formula & case & method & remark & result \\
\hline
SiH$_{2}$Cl adsorbed on the Si-terminated (110) face of Mo$_{3}$Si after preadsorption of 3.7 N(CH$_{3}$)$_{2}$ species per nm² & simulation cell of 1.35 nm² in the surface plane & r²SCAN+rVV10//rev-vdW-DF2 & the same calculation in rev-vdW-DF2 missed its lab check on clean surfaces; the layer rearranges into a higher form than its reference, and a lower one may exist; the search may have missed a lower arrangement of the layer & formation energy E$_{f}$ with respect to gaseous SiH$_{4}$, HCl and H$_{2}$ -1.78 eV; adsorption energy relative to that on the clean surface (positive = destabilized) 0.24 eV \\
a Si vacancy near the interface of Al2O3 on Si(001) & 0.2 Å into the Si from interface 1, the upper (001) face of Si against Al2O3, at a site bonded to 2 O + 2 Si, Fermi level at the VBM of Si, against Si & DFT (r2SCAN) & one site in one model; includes a wider rearrangement of the stack; the carrier is trapped on other atoms nearby; its rebonding leaves an atom further out short of a bond; not checked against measurements & defect formation energy in charge state -2 3.47 eV \\